gaseous ClF2⁺, singlet, cation of: chlorine difluoride / ωB97X-D3(BJ) / Hirshfeld charge on the Cl atom: 0.78 e / Hirshfeld charge on each F atom: 0.11 e
gaseous ClF5⁺, doublet, cation of: chlorine pentafluoride / ωB97X-D3(BJ) / Hirshfeld charge on the Cl atom: 0.79 e / least positive Hirshfeld charge on one F atom: 0.03 e / most positive Hirshfeld charge on one F atom: 0.08 e / Hirshfeld spin population on the Cl atom: 0.34 / lowest Hirshfeld spin population on one F atom: -0.01 / highest Hirshfeld spin population on one F atom: 0.17
gaseous ClF3⁺, doublet, cation of: chlorine trifluoride / ωB97X-D3(BJ) / Hirshfeld charge on the Cl atom: 0.81 e / least positive Hirshfeld charge on one F atom: 0.04 e / most positive Hirshfeld charge on one F atom: 0.10 e / Hirshfeld spin population on the Cl atom: 0.47 / lowest Hirshfeld spin population on one F atom: 0.05 / highest Hirshfeld spin population on one F atom: 0.24